First-principles data

With AMSET, without screening, in r²SCAN with spin-orbit coupling, we obtain for Ga2GeTe in I-42d (temperature: 900, carriers: electrons, doping: 19) a S (AMSET, n_e = 10¹⁹ cm⁻³, T = 900 K) of -273 μV K⁻¹.

Calculations on BeHgTe₂ in I-42d (temperature: 900, carriers: electrons, doping: 19) with AMSET, without screening, in r²SCAN with spin-orbit coupling yield a S (AMSET, n_e = 10¹⁹ cm⁻³, T = 900 K) of -462 μV K⁻¹.

Calculations on CuPt-ordered GaAs₀.₅P₀.₅ with AMSET without the carriers' screening of phonons (r²SCAN's bands fitted to HSE06's, with spin-orbit coupling) yield a S (AMSET, n_e = 10¹⁹ cm⁻³, T = 900 K) of -480 μV K⁻¹ and an intrinsic electron–polar-phonon scattering rate at 900 K of 42.2 per ps.

With AMSET without the carriers' screening of phonons (r²SCAN's bands fitted to HSE06's, with spin-orbit coupling), we obtain for InSiTe₃ in P-31m a S (AMSET, n_e = 10¹⁹ cm⁻³, T = 900 K) of -414 μV K⁻¹, an intrinsic electron–polar-phonon scattering rate at 900 K of 138.2 per ps and a fraction of electron scattering due to polar phonons in the pure crystal at 900 K of 93 %.

With AMSET without the carriers' screening of phonons (r²SCAN's bands fitted to HSE06's, with spin-orbit coupling), we obtain for Cu₂SSiTe₃Zn in Cm a S (AMSET, n_e = 10¹⁹ cm⁻³, T = 900 K) of -313 μV K⁻¹, an intrinsic electron–polar-phonon scattering rate at 900 K of 62.3 per ps and a fraction of electron scattering due to polar phonons in the pure crystal at 900 K of 82 %.

Calculations on KAlSb4 in Pnma with AMSET without the carriers' screening of phonons (r²SCAN's bands fitted to HSE06's, with spin-orbit coupling) yield a S (AMSET, n_e = 10¹⁹ cm⁻³, T = 900 K) of -318 μV K⁻¹ and an intrinsic electron–polar-phonon scattering rate at 900 K of 65.7 per ps.

With AMSET without the carriers' screening of phonons (r²SCAN's bands fitted to HSE06's, with spin-orbit coupling), we obtain for ordered Ga₀.₂Al₀.₈Sb in Imm2 a S (AMSET, n_e = 10¹⁹ cm⁻³, T = 900 K) of -444 μV K⁻¹ and an intrinsic electron–polar-phonon scattering rate at 900 K of 33.4 per ps.

With AMSET without the carriers' screening of phonons (r²SCAN's bands fitted to HSE06's, with spin-orbit coupling), we obtain for AgCuGaInTe₄ in I-4 a S (AMSET, n_e = 10¹⁹ cm⁻³, T = 900 K) of -174 μV K⁻¹, an intrinsic electron–polar-phonon scattering rate at 900 K of 36.1 per ps, a fraction of electron scattering due to polar phonons in the pure crystal at 900 K of 88 % and an electron conductivity σ_n at 900 K (10¹⁹ electrons/cm³, AMSET) of 289 S/cm.

With AMSET without the carriers' screening of phonons (r²SCAN's bands fitted to HSE06's, with spin-orbit coupling), we obtain for Mg5Te4S in I-4 (temperature: 900, bands: hse06, carriers: electrons, doping: 19) a S (AMSET, n_e = 10¹⁹ cm⁻³, T = 900 K) of -291 μV K⁻¹, a maximum n-type power factor at 900 K (AMSET) of 8.6 μW/(cm K²), an AMSET power factor at 900 K and optimal electron doping along the most favourable axis of 9.5 μW/(cm K²), an n-type power factor anisotropy at 900 K (AMSET, best-axis peak over worst-axis value at the same doping) of 1.2 and a maximum n-type thermoelectric figure of merit at 900 K for an assumed κ_L of 0.46.

Calculations on ordered MgSn₀.₅Ge₀.₅P₂ in I-4 with AMSET without the carriers' screening of phonons (r²SCAN's bands fitted to HSE06's, with spin-orbit coupling) yield a S (AMSET, n_e = 10¹⁹ cm⁻³, T = 900 K) of -485 μV K⁻¹, an intrinsic electron–polar-phonon scattering rate at 900 K of 100.4 per ps, a fraction of electron scattering due to polar phonons in the pure crystal at 900 K of 86 % and an electron conductivity σ_n at 900 K (10¹⁹ electrons/cm³, AMSET) of 31 S/cm.

With AMSET without the carriers' screening of phonons (r²SCAN's bands fitted to HSE06's, with spin-orbit coupling), we obtain for chalcopyrite AlCuSe₂ a S (AMSET, n_e = 10¹⁹ cm⁻³, T = 900 K) of -220 μV K⁻¹ and an intrinsic electron–polar-phonon scattering rate at 900 K of 67.6 per ps.

Calculations on ordered Mg₀.₈Zn₀.₂Se in P2₁ (temperature: 900, bands: hse06, carriers: electrons, doping: 19) with AMSET without the carriers' screening of phonons (r²SCAN's bands fitted to HSE06's, with spin-orbit coupling) yield a S (AMSET, n_e = 10¹⁹ cm⁻³, T = 900 K) of -238 μV K⁻¹, a maximum n-type power factor at 900 K (AMSET) of 3.9 μW/(cm K²), an AMSET power factor at 900 K and optimal electron doping along the most favourable axis of 4.1 μW/(cm K²), an n-type power factor anisotropy at 900 K (AMSET, best-axis peak over worst-axis value at the same doping) of 1.1 and a maximum n-type thermoelectric figure of merit at 900 K for an assumed κ_L of 0.28.

Calculations on ordered In₀.₇₅Al₀.₂₅Sb in I-42m with AMSET without the carriers' screening of phonons (r²SCAN's bands fitted to HSE06's, with spin-orbit coupling) yield a S (AMSET, n_e = 10¹⁹ cm⁻³, T = 900 K) of -165 μV K⁻¹ and an intrinsic electron–polar-phonon scattering rate at 900 K of 16.4 per ps.

With AMSET without the carriers' screening of phonons (r²SCAN's bands fitted to HSE06's, with spin-orbit coupling), we obtain for ordered Cd₀.₅Zn₀.₅Te₀.₇₅S₀.₂₅ in C2 a S (AMSET, n_e = 10¹⁹ cm⁻³, T = 900 K) of -197 μV K⁻¹, an intrinsic electron–polar-phonon scattering rate at 900 K of 105.9 per ps and a fraction of electron scattering due to polar phonons in the pure crystal at 900 K of 95 %.

With AMSET without the carriers' screening of phonons (r²SCAN's bands fitted to HSE06's, with spin-orbit coupling), we obtain for BeGe₂N₄Zn in Pc (temperature: 900, bands: hse06, carriers: electrons, doping: 19) a S (AMSET, n_e = 10¹⁹ cm⁻³, T = 900 K) of -254 μV K⁻¹, a maximum n-type power factor at 900 K (AMSET) of 4.6 μW/(cm K²), an AMSET power factor at 900 K and optimal electron doping along the most favourable axis of 4.9 μW/(cm K²), an n-type power factor anisotropy at 900 K (AMSET, best-axis peak over worst-axis value at the same doping) of 1.1 and a maximum n-type thermoelectric figure of merit at 900 K for an assumed κ_L of 0.32.

With AMSET without the carriers' screening of phonons (r²SCAN's bands fitted to HSE06's, with spin-orbit coupling), we obtain for AgGaTe₂ in I-42d a S (AMSET, n_e = 10¹⁹ cm⁻³, T = 900 K) of -167 μV K⁻¹, an intrinsic electron–polar-phonon scattering rate at 900 K of 42.7 per ps, a fraction of electron scattering due to polar phonons in the pure crystal at 900 K of 88 % and an electron conductivity σ_n at 900 K (10¹⁹ electrons/cm³, AMSET) of 260 S/cm.

With AMSET without the carriers' screening of phonons (r²SCAN's bands fitted to HSE06's, with spin-orbit coupling), we obtain for Cd₂CuGaTe₄ in I-42m a S (AMSET, n_e = 10¹⁹ cm⁻³, T = 900 K) of -244 μV K⁻¹, an intrinsic electron–polar-phonon scattering rate at 900 K of 68.3 per ps and a fraction of electron scattering due to polar phonons in the pure crystal at 900 K of 88 %.

With AMSET, without screening, in r²SCAN with spin-orbit coupling, we obtain for AlCuTe₂ in I-42d (temperature: 900, carriers: electrons, doping: 19) a S (AMSET, n_e = 10¹⁹ cm⁻³, T = 900 K) of -493 μV K⁻¹.

Calculations on ordered Cd₀.₅Zn₀.₅Te in I-42d with AMSET without the carriers' screening of phonons (r²SCAN's bands fitted to HSE06's, with spin-orbit coupling) yield a S (AMSET, n_e = 10¹⁹ cm⁻³, T = 900 K) of -178 μV K⁻¹, an intrinsic electron–polar-phonon scattering rate at 900 K of 81.5 per ps, a fraction of electron scattering due to polar phonons in the pure crystal at 900 K of 91 % and an electron conductivity σ_n at 900 K (10¹⁹ electrons/cm³, AMSET) of 170 S/cm.

With AMSET without the carriers' screening of phonons (r²SCAN's bands fitted to HSE06's, with spin-orbit coupling), we obtain for La2GeCl2 in P-3m1 (temperature: 900, bands: hse06, carriers: electrons, doping: 19) a S (AMSET, n_e = 10¹⁹ cm⁻³, T = 900 K) of -417 μV K⁻¹, a maximum n-type power factor at 900 K (AMSET) of 16.0 μW/(cm K²), an AMSET power factor at 900 K and optimal electron doping along the most favourable axis of 20.5 μW/(cm K²), an n-type power factor anisotropy at 900 K (AMSET, best-axis peak over worst-axis value at the same doping) of 3.2 and a maximum n-type thermoelectric figure of merit at 900 K for an assumed κ_L of 0.85.

Calculations on ordered In₀.₅Al₀.₅Sb in I-42d with AMSET without the carriers' screening of phonons (r²SCAN's bands fitted to HSE06's, with spin-orbit coupling) yield a S (AMSET, n_e = 10¹⁹ cm⁻³, T = 900 K) of -361 μV K⁻¹ and an intrinsic electron–polar-phonon scattering rate at 900 K of 29.7 per ps.

Calculations on Be₂MgSe₃ in Cmc2₁ (temperature: 900, bands: hse06, carriers: electrons, doping: 19) with AMSET without the carriers' screening of phonons (r²SCAN's bands fitted to HSE06's, with spin-orbit coupling) yield a S (AMSET, n_e = 10¹⁹ cm⁻³, T = 900 K) of -522 μV K⁻¹, a maximum n-type power factor at 900 K (AMSET) of 30.8 μW/(cm K²), an AMSET power factor at 900 K and optimal electron doping along the most favourable axis of 33.1 μW/(cm K²), an n-type power factor anisotropy at 900 K (AMSET, best-axis peak over worst-axis value at the same doping) of 1.1 and a maximum n-type thermoelectric figure of merit at 900 K for an assumed κ_L of 1.43.

Calculations on AsInTeZn in R3m with AMSET without the carriers' screening of phonons (r²SCAN's bands fitted to HSE06's, with spin-orbit coupling) yield a S (AMSET, n_e = 10¹⁹ cm⁻³, T = 900 K) of -133 μV K⁻¹, an intrinsic electron–polar-phonon scattering rate at 900 K of 39.2 per ps and a fraction of electron scattering due to polar phonons in the pure crystal at 900 K of 92 %.

With AMSET without the carriers' screening of phonons (r²SCAN's bands fitted to HSE06's, with spin-orbit coupling), we obtain for BiSbTe₃ in P2/m a S (AMSET, n_e = 10¹⁹ cm⁻³, T = 900 K) of -63 μV K⁻¹, an intrinsic electron–polar-phonon scattering rate at 900 K of 81.8 per ps, a fraction of electron scattering due to polar phonons in the pure crystal at 900 K of 84 % and an electron conductivity σ_n at 900 K (10¹⁹ electrons/cm³, AMSET) of 499 S/cm.

With AMSET without the carriers' screening of phonons (r²SCAN's bands fitted to HSE06's, with spin-orbit coupling), we obtain for As₃Ga₃In₂S₃ in P31m (temperature: 900, bands: hse06, carriers: electrons, doping: 19) a S (AMSET, n_e = 10¹⁹ cm⁻³, T = 900 K) of -254 μV K⁻¹, a maximum n-type power factor at 900 K (AMSET) of 7.7 μW/(cm K²), an AMSET power factor at 900 K and optimal electron doping along the most favourable axis of 9.5 μW/(cm K²), an n-type power factor anisotropy at 900 K (AMSET, best-axis peak over worst-axis value at the same doping) of 1.5 and a maximum n-type thermoelectric figure of merit at 900 K for an assumed κ_L of 0.47.

With AMSET without the carriers' screening of phonons (r²SCAN's bands fitted to HSE06's, with spin-orbit coupling), we obtain for AlSbTeZn in R3m a S (AMSET, n_e = 10¹⁹ cm⁻³, T = 900 K) of -399 μV K⁻¹ and an intrinsic electron–polar-phonon scattering rate at 900 K of 62.0 per ps.

Calculations on BaCaSn in Pnma (temperature: 900, bands: hse06, carriers: electrons, doping: 19) with AMSET without the carriers' screening of phonons (r²SCAN's bands fitted to HSE06's, with spin-orbit coupling) yield a S (AMSET, n_e = 10¹⁹ cm⁻³, T = 900 K) of -299 μV K⁻¹, a maximum n-type power factor at 900 K (AMSET) of 6.6 μW/(cm K²), an AMSET power factor at 900 K and optimal electron doping along the most favourable axis of 12.8 μW/(cm K²), an n-type power factor anisotropy at 900 K (AMSET, best-axis peak over worst-axis value at the same doping) of 3.8 and a maximum n-type thermoelectric figure of merit at 900 K for an assumed κ_L of 0.46.

Calculations on ordered Mg₀.₇₅Cd₀.₂₅Se in P-43m with AMSET without the carriers' screening of phonons (r²SCAN's bands fitted to HSE06's, with spin-orbit coupling) yield a S (AMSET, n_e = 10¹⁹ cm⁻³, T = 900 K) of -236 μV K⁻¹, an intrinsic electron–polar-phonon scattering rate at 900 K of 191.4 per ps and an n-type power factor anisotropy at 900 K (AMSET, best-axis peak over worst-axis value at the same doping) of 1.0.

With AMSET without the carriers' screening of phonons (r²SCAN's bands fitted to HSE06's, with spin-orbit coupling), we obtain for AgAlCd₂Te₄ in I-42m a S (AMSET, n_e = 10¹⁹ cm⁻³, T = 900 K) of -195 μV K⁻¹, an intrinsic electron–polar-phonon scattering rate at 900 K of 90.2 per ps and a fraction of electron scattering due to polar phonons in the pure crystal at 900 K of 91 %.

With AMSET without the carriers' screening of phonons (r²SCAN's bands fitted to HSE06's, with spin-orbit coupling), we obtain for InMg₂N₄Sb in Pc (temperature: 900, bands: hse06, carriers: electrons, doping: 19) a S (AMSET, n_e = 10¹⁹ cm⁻³, T = 900 K) of -233 μV K⁻¹, a maximum n-type power factor at 900 K (AMSET) of 5.0 μW/(cm K²), an AMSET power factor at 900 K and optimal electron doping along the most favourable axis of 5.2 μW/(cm K²), an n-type power factor anisotropy at 900 K (AMSET, best-axis peak over worst-axis value at the same doping) of 1.0 and a maximum n-type thermoelectric figure of merit at 900 K for an assumed κ_L of 0.34.

Calculations on Bi₂O₂Pb₂S₃ in C2/m (temperature: 900, bands: hse06, carriers: electrons, doping: 19) with AMSET without the carriers' screening of phonons (r²SCAN's bands fitted to HSE06's, without spin-orbit coupling) yield a S (AMSET, n_e = 10¹⁹ cm⁻³, T = 900 K) of -306 μV K⁻¹, a maximum n-type power factor at 900 K (AMSET) of 9.3 μW/(cm K²), an AMSET power factor at 900 K and optimal electron doping along the most favourable axis of 15.9 μW/(cm K²), an n-type power factor anisotropy at 900 K (AMSET, best-axis peak over worst-axis value at the same doping) of 2.6 and a maximum n-type thermoelectric figure of merit at 900 K for an assumed κ_L of 0.40.

With AMSET without the carriers' screening of phonons (r²SCAN's bands fitted to HSE06's, with spin-orbit coupling), we obtain for AlSSi in R-3m (temperature: 900, bands: hse06, carriers: electrons, doping: 19) a S (AMSET, n_e = 10¹⁹ cm⁻³, T = 900 K) of -477 μV K⁻¹, a maximum n-type power factor at 900 K (AMSET) of 23.0 μW/(cm K²), an AMSET power factor at 900 K and optimal electron doping along the most favourable axis of 26.8 μW/(cm K²), an n-type power factor anisotropy at 900 K (AMSET, best-axis peak over worst-axis value at the same doping) of 1.8 and a maximum n-type thermoelectric figure of merit at 900 K for an assumed κ_L of 1.21.